First-principles data

(101) surface of α-cristobalite SiO2 with 4.9 Q³ silanols per nm², reaction O-H* + Ti(OtBu)4 → O-Ti(OtBu)3* + tBuOH (first ligand exchange), periodic cell with a 1.63 nm² cross section | transition-state theory on rev-vdW-DF2//r2SCAN+rVV10 (remark: r2SCAN+rVV10 missed its lab check on barriers) | log10 of the rate constant of crossing the barrier in s⁻¹ (from the adsorbed state, 100 °C): 6.9 | log10 of the rate constant of crossing the barrier in s⁻¹ (from the adsorbed state, 200 °C): 8.1 | log10 of the rate constant of crossing the barrier in s⁻¹ (from the adsorbed state, 300 °C): 9.0 | log10 of the rate constant of crossing the barrier in s⁻¹ (from the adsorbed state, 400 °C): 9.5
baddeleyite-type HfO2, Ca replacing Hf (Ca(Hf)), charge -1, spin 1/2, about C1 symmetry, nucleus: Ca with 7 O at 2.20 to 2.41 Å, part of the defect, 2.28 Å from the atom with the most spin | PBEsol on HSE06 geometries (remark: this charge is never the stable one) | quadrupole coupling eQVzz/h of ⁴³Ca: -1.37 MHz | net spin on the atom (in its Voronoi cell): -0.002 electrons
a single Ta adatom at a close-packed step of Ir(100) | r2SCAN+rVV10 (remark: this method missed its lab check on metal adatoms) | adsorption energy at the step's foot, from the free atom (negative if bound): -10.036 eV
all-amorphous HfO2-on-SiO2 stack, O atom (bonded to 1 Si at 1.62 Å and 1 Hf at 1.98 Å with an angle of 130°; 2.4 Å from the defect's centre; 1.5 Å into the amorphous SiO2 from the interface) at interstitial H (charge -1; 1.5 Å into the amorphous SiO2 from the interface) in a stack | r2SCAN ΔSCF on HSE06 geometries (remark: atoms' shifts narrowly missed their lab check; one small model of the interface; includes this model's interface dipole) | core-level O 1s binding-energy shift (relative to the mean line inside the amorphous HfO2 without the defect): -0.31 eV